Simulation summary

* B1 Cu1 S2 in C222, no. 21: DD-r²SCANH with spin-orbit coupling excess of the smallest direct bandgap over the fundamental bandgap at the DD-r2SCANH level 0.17 eV
* H8 O8 Sn1 Sr2 in P2_1/c, no. 14: r²SCAN+rVV10 theoretical E_gap 4.65 eV
* La3CN in C2/m: HSE06 maximum local magnetic moment 0.09 Bohr magnetons, μ_0M_s 0.15 T
* Al1 Co4 Mn1 Zr2 in I4_1/amd, no. 141: PBE ρ 7.40 g cm⁻³, energy above the convex hull of competing phases 45 meV/atom, cohesive energy (E_coh) 5.32 eV/atom, N(E_F) 0.48 per eV per atom
* As1 Ge2 Sb1 Te5 in P3m1, no. 156: r²SCAN+D4 ΔE_f -0.03 eV/atom
* F4 H1 Ti1 in C2/m, no. 12: r2SCAN theoretical E_gap 0.00 eV
* As1 O1 Pr1 S2 in P2_1/c, no. 14: PBE ρ 4.27 g cm⁻³, energy above the convex hull of competing phases -15 meV/atom
* HfSiTe in P4/nmm: HSE06+D3 theoretical E_gap 0.00 eV
* Au1 Br6 Cu1 Na2 in P1, no. 1: TASK theoretical energy difference ΔE_g between the smallest direct and fundamental band gaps in TASK 0.06 eV
* Be1 Ni2 Si1 W2 in Cmcm, no. 63: r2SCAN bulk elastic modulus 281 GPa
* AuAsTe in P212121, compare: mixture: PBE DFT-PBE atomic volume 28.37 Å^3/atom, PBE formation energy -0.048 eV/atom
* Ca1 O3 Si1 in R-3, no. 148: r2SCAN ρ 2.91 g cm⁻³, cohesive energy (E_coh) 6.27 eV/atom; vs lab value: Ca1 O3 Si1 (wollastonite, P-1): density 2.909 g/cm³ (at STP)